Simulation summary

YAuOSe (R3m, rhombohedral), at the lattice parameters of YAgOSe / PBEsol / average nearest-neighbour interatomic distance 2.388 angstrom / average nearest-neighbor distance at the 6-coordinate Au site 2.779 angstrom
HfZr2NbO8 (P-4m2, tetragonal), ε = +3% along [100], all other strain components zero / PBEsol / average nearest-neighbour interatomic distance 2.070 angstrom / shortest Nb nearest-neighbour distance 2.039 angstrom / first-shell Nb bond distance (max.) 2.072 angstrom
RbBiZr2O6 (P4/mmm, tetragonal), at the lattice parameters of KBiZr2O6 / PBE / average nearest-neighbour interatomic distance 2.239 angstrom / average nearest-neighbor distance at the 12-coordinate Rb site 3.080 angstrom
PtZrSnSe6, two-dimensional crystal, at the lattice parameters of HfZrSnSe6 / PBEsol / average nearest-neighbour interatomic distance 2.564 angstrom / thickness between the outermost atoms 3.020 angstrom / average nearest-neighbor distance at the 6-coordinate Pt site 2.521 angstrom